r2SCAN meta-GGA predicts that Eu2AsCl [R-3m] has a ΔEf of -1.94 eV atom⁻¹.

r2SCAN meta-GGA predicts that Tl4Si5O12 [C2/c] has a ΔEf of -2.42 eV atom⁻¹.

HSE06 hybrid DFT gives chalcopyrite LiGaTe2 [I-42d] a ΔEf of -0.76 eV atom⁻¹.

r2SCAN+U predicts that NaMn(CO3)2 [P-1] has a ΔEf of -1.81 eV atom⁻¹.

r2SCAN meta-GGA predicts that ScMn4Ga4Al4 [I4/mmm] has a ΔEf of -0.31 eV atom⁻¹.

r2SCAN+U predicts that Cu3Nb2O8 [P-1] has a ΔEf of -1.98 eV atom⁻¹.

r2SCAN meta-GGA predicts that CsSmO2 [P63/mmc] has a ΔEf of -2.81 eV atom⁻¹.

r2SCAN meta-GGA gives NaMg3Hg2 [Pmma] a ΔEf of -0.20 eV atom⁻¹.